First-principles data

Crystal & System & Theory & Remark & Result \\
\hline
bare w-ZnO(101̄0) & Cl atom (in Cl2Ti; bonded to Ti, and to Zn of the surface) of the adsorbed product of the step TiCl3* → TiCl2* + Cl* (earlier: TiCl4 dissociates at its bond to Cl), adsorbed at a surface density of 0.75 × 10¹⁴ per cm² & r2SCAN ΔSCF on r2SCAN+rVV10 geometries & not checked against measurements; the product may have lower forms & Cl 2p3/2 binding energy minus that of Cl bonded to Ti in gaseous TiCl₄ -2.22 eV; Cl 2p3/2 BE shift, initial-state part (reference: Cl bonded to Ti in gas-phase TiCl₄) -1.05 eV; final-state component ΔE_final of the Cl 2p3/2 shift from Cl bonded to Ti in TiCl₄ gas -1.17 eV \\
monoclinic HfO₂(1̄11) hydroxylated to 2.3 bridged and 2.3 terminal OH groups/nm² & Cl atom (bonded to P) of intact adsorbed PCl3, adsorbed at a surface density of 0.76 × 10¹⁴ per cm² & HSE06 ΔSCF on r2SCAN+rVV10 geometries & not checked against measurements; at best metastable, as a reacted form is lower & Cl 2p3/2 binding energy minus that of Cl bonded to P in gaseous PCl₃ -1.10 eV \\
clean GaAs(110) surface & Cl atom (bonded to As of the surface) of reacted Cl2 (split into Cl (on As) and Cl (on Ga)), adsorbed at a surface density of 0.74 × 10¹⁴ per cm² & HSE06 ΔSCF on r2SCAN+rVV10 geometries & not checked against measurements; other products may be lower & chemical shift ΔE_b of the chlorine 2p3/2 binding energy relative to chlorine bonded to chlorine in Cl₂ vapour -4.23 eV \\
bare α-Al2O3(0001) & Cl atom (bonded to Ta, and to Al of the surface; one of 3 alike) of intact adsorbed TaCl5, coverage 0.73 per nm² & PBEsol ΔSCF on r2SCAN+rVV10 geometries & not checked against measurements & Cl 2p3/2 binding energy shift with respect to the mean Cl bonded to Ta in the free TaCl₅ molecule (5 atoms) -1.20 eV \\
OCH₃-terminated α-cristobalite SiO₂(101) (4.9 OCH₃/nm²) & Cl atom (bonded to C of the surface) of reacted SiCl4 (split into Cl3Si (on O) and CH3Cl (with CH3 from the slab, with no bond to the surface)), adsorbed at a surface density of 0.61 × 10¹⁴ per cm² & HSE06 ΔSCF on r2SCAN+rVV10 geometries & not checked against measurements; other products may be lower & Cl 2p3/2 binding energy minus that of Cl bonded to Si in gaseous SiCl₄ -2.18 eV \\
clean β-Ga₂O₃(010) surface & Cl atom (in Cl3Hf; bonded to Hf, and to Ga of the surface; one of 2 alike) of reacted HfCl4 (split into Cl3Hf (on Ga and O) and Cl (on Ga)), adsorbed at a surface density of 0.73 × 10¹⁴ per cm² & PBEsol ΔSCF on r2SCAN+rVV10 geometries & not checked against measurements; the surface is metastable, as it has a lower form; other products may be lower & Cl 2p3/2 binding energy minus that of Cl bonded to Hf in gaseous HfCl₄ -1.43 eV \\
clean TiN(100) surface & Cl atom (in CH3AlCl; bonded to Al, and to Ti of the surface) of the adsorbed product of the step AlMe2Cl → AlMeCl* + Me*, adsorbed at a surface density of 0.86 × 10¹⁴ per cm² & r2SCAN ΔSCF on r2SCAN+rVV10 geometries & not checked against measurements; the program warned about the relaxation's electronic state; the product may have lower forms & core-level Cl 2p3/2 binding-energy shift (relative to Cl bonded to Al in gaseous AlMe2Cl, after adding the adsorbate-free surface's work function) -3.01 eV; initial-state part of the Cl 2p3/2 shift (relative to Cl bonded to Al in gaseous AlMe2Cl, after adding the adsorbate-free surface's work function) -0.53 eV; final-state (screening) part of the Cl 2p3/2 shift (relative to Cl bonded to Al in gaseous AlMe2Cl, after adding the adsorbate-free surface's work function) -2.48 eV \\
pristine palladium (111) substrate & Cl atom (bonded to 3 Pd of the surface) of the adsorbed product of the step MoCl5 → MoCl4* + Cl*, adsorbed at a surface density of 0.95 × 10¹⁴ per cm² & RPBE ΔSCF on r2SCAN+rVV10 geometries & not checked against measurements; may be in another magnetic state; the product may have lower forms & ΔBE(Cl 2p3/2) vs. Cl bonded to H in HCl(g) (adsorbate-free surface work function Φ added) -4.27 eV \\
Si-terminated bare CoSi₂(111) surface (outermost trilayer Si-Co-Si) & Cl atom (bonded to W; Cl-W 2.36 Å) of intact adsorbed WCl5, adsorbed at a surface density of 0.91 × 10¹⁴ per cm² & RPBE ΔSCF on r2SCAN+rVV10 geometries & not checked against measurements; may be in another magnetic state; at best metastable, as a reacted form is lower; a charge-transfer final state, so the main line may lie higher & ΔBE(Cl 2p3/2) vs. Cl bonded to H in HCl(g) (adsorbate-free surface work function Φ added) -5.00 eV \\
clean AlN(101̄0) surface & Cl atom (bonded to Al of the surface) of reacted Si2Cl6 (split into Cl4Si2 (on Al and N) and 2 × Cl (on Al)), adsorbed at a surface density of 1.08 × 10¹⁴ per cm² & PBEsol ΔSCF on r2SCAN+rVV10 geometries & not checked against measurements; other products may be lower & Cl 2p3/2 binding energy minus that of Cl bonded to Si in gaseous Si₂Cl₆ -3.48 eV \\
bare Ge(100), with buckled dimers (p(2×2)) & Cl atom (bonded to Zr; one of 3 alike) of intact adsorbed ZrCl4, coverage 0.78 per nm² & r2SCAN ΔSCF on r2SCAN+rVV10 geometries & not checked against measurements & Cl 2p3/2 binding energy minus that of Cl bonded to Zr in gaseous ZrCl₄ -2.78 eV; Cl 2p3/2 BE shift, initial-state part (reference: Cl bonded to Zr in gas-phase ZrCl₄) -0.79 eV; final-state component ΔE_final of the Cl 2p3/2 shift from Cl bonded to Zr in ZrCl₄ gas -1.99 eV \\
bare InAs(110) & Cl atom (in Cl3Ti; bonded to Ti; one of 3 alike) of the adsorbed product of the step TiCl4 → TiCl3* + Cl*, coverage 0.64 per nm² & r2SCAN ΔSCF on r2SCAN+rVV10 geometries & not checked against measurements; the product may have lower forms & Cl 2p3/2 binding energy minus that of Cl bonded to Ti in gaseous TiCl₄ -1.81 eV; Cl 2p3/2 BE shift, initial-state part (reference: Cl bonded to Ti in gas-phase TiCl₄) 0.10 eV; final-state component ΔE_final of the Cl 2p3/2 shift from Cl bonded to Ti in TiCl₄ gas -1.91 eV \\
bare In0.5Ga0.5As(110) & Cl atom (bonded to Ga of the surface) of reacted SiCl4 (split into Cl3Si (on As) and Cl (on Ga)), coverage 0.69 per nm² & HSE06 ΔSCF on r2SCAN+rVV10 geometries & not checked against measurements; the alloy is an ordered stand-in; other products may be lower & Cl 2p3/2 binding energy minus that of Cl bonded to Si in gaseous SiCl₄ -3.99 eV \\
hydroxyl-terminated hexagonal La₂O₃(0001) with a surface OH density of 10.0 nm⁻² & Cl atom (bonded to La of the surface; accepting 4 H bonds from O; one of 2 alike) of reacted SiH2Cl2 (split into SiH2 (on O) and 2 × Cl (on La)), adsorbed at a surface density of 0.83 × 10¹⁴ per cm² & r2SCAN ΔSCF on r2SCAN+rVV10 geometries & not checked against measurements; one of several forms of this termination; the surface is metastable, as it has a lower form; other products may be lower; a little less sure, as it converged slowly & Cl 2p3/2 binding energy minus that of Cl bonded to Si in gaseous SiH₂Cl₂ -4.63 eV; final-state component ΔE_final of the Cl 2p3/2 shift from Cl bonded to Si in SiH₂Cl₂ gas -1.55 eV \\